First-principles data

Q: What does rev-vdW-DF2 give for the dissociation step *Mo(CO)2 → *Mo(CO) + *CO on the (110) facet of Mo (remark: an earlier saddle may be higher; the saddle is mainly another motion than the bond's breaking)?
A: The Mo-C bond length in the transition state (breaking bond) is 3.05 Å, the magnitude of the imaginary frequency at the transition state in the rigid-slab approximation is 43 cm⁻¹, the Bader charge on the adsorbate in the transition state (net) is -1.88 e and the ΔE_ZPE‡ for the forward reaction is -0.01 eV.